γ-AlH<sub>3</sub> (100) surface, film thickness 8.1 Å by PBE -> ionization potential 5.51 eV
2H-MoS2 in P63/mmc, Bi substituting for Mo, under +1% of biaxial strain in the (0001) plane, 1 in 8 by HSE03 -> computed widest gap near the Fermi level 0.225 eV, computed gap between filled and empty levels 0.000 eV, largest spin moment on one atom 0.253 μB